Calculated properties

Formula & Space group & System & Theory & Remark & Result \\
\hline
Mg3CdTa4Cu16 & P-43m & - & PET-OMAD-S (machine-learned potential) & - & polycrystalline transverse sound velocity 2.420 km/s; ΘD (elastic) 339.9 K \\
ordered Sb2Se0.5Te2.5 & Imm2, #44 & - & r2SCAN meta-GGA & - & V/N 31 Å³ per atom \\
ZnInGe & P-1 & - & HSE06 hybrid DFT & - & calculated VBM–CBM gap 0.0 eV \\
Rb2BaO2 & C2/m, #12 & Cl_O defect, 1 of 14 replaced & SevenNet-l3i5 (machine-learned potential) & - & substitution energy -1.1 eV \\
Sr2Cu3O5 & Cmmm, #65 & N_O defect (site 2 of 3), 1 of 20 replaced & r2SCAN meta-GGA & - & substitution energy 3.7 eV \\
InAlAsSb & Pmn21 & (110) surface, 11.2 Å film & HSE06 hybrid DFT & - & calculated VBM–CBM gap 1.6 eV \\
SrI4 & P-1, #2 & neutral V_I defect (next to 1 I and 3 Sr), 30-atom supercell, I-rich conditions & HSE06 hybrid DFT & - & formation energy 1.6 eV \\
La2Ni4AgGe3 & C222, #21 & Ga_Ge defect (4-fold site), 1 of 9 replaced & r2SCAN meta-GGA & - & DOS near EF (about ±0.4 eV) 0.706 states/eV per atom \\
Al2PAs & C2/m & neutral Al vacancy (next to 2 Al, 2 As and 4 P), 32-atom cell, from the pure elements & OFR2 & doubtful: it includes the strain energy of another functional's geometry & formation energy 1.7 eV \\
PbIn2O4 & C2/m & - & DFT (PBEsol) & - & V/N 16 Å³ per atom \\
MnPdAl2 & P4/mmm, #123 & neutral Al_Mn defect, cell size N_atoms = 32 & DFT (PBEsol) & - & DOS near EF (about ±0.4 eV) 0.484 states/eV per atom; electron spin polarization in an energy window around EF -27.92 %; M_tot per cell 13.29 μ_B; maximum local spin moment 2.018 μ_B \\
(110)-oriented Pt4AuCu surface & P4/mmm, #123 & 5.9 Å thick film & r2SCAN+SOC & - & surface energy 1.9 J m⁻² \\
W3MoS7Se & Pm, #6 & ultrathin sheet, 1-layer & r2SCAN+D3(BJ) & - & average nearest-neighbor distance 2.413 Å; thickness between the outermost atoms 3.325 Å; cell length a 3.187 Å; unit cell dimension b 11.04 Å \\
ZnCd5O6 & P31m, #157 & - & HSE06 hybrid DFT & - & V/N 15 Å³ per atom \\
(11-20)-oriented SrCoNi2 surface & R-3m, #166 & 6.0 Å thick film & mBEEF & doubtful: it includes the strain energy of another functional's geometry & surface energy 1.2 J m⁻² \\
Cr4SnS8 & F-43m & (001) surface, 10.0 Å film & HSE06 hybrid DFT & - & maximum local spin moment 2.985 μ_B \\